Calculated properties

SiO2(101) surface (α-cristobalite) bearing 4.9 OH/nm² as single silanols, reaction O-H* + B(OEt)3 → O-B(OEt)2* + EtOH (first ligand exchange), 1.63 nm² simulation cell by r2SCAN+rVV10 => d(H–O) at the TS (bond formed) 1.11 Å, d(B–O) at the TS (bond formed) 1.59 Å, R(O-H) in the transition-state geometry, bond broken 1.31 Å, R(B-O) in the transition-state geometry, bond broken 1.54 Å, minimum possible magnitude of the imaginary frequency at the saddle point 548 cm^-1